Computed values

Task: estimate the r²SCAN result for the Σ3 (11 11 -1)/(115)[1-10] asymmetric tilt grain boundary in fcc Ir (remark: may include another fault beside the boundary).
Answer: nearest-neighbor Ir-Ir distance (shortest) 2.57 Å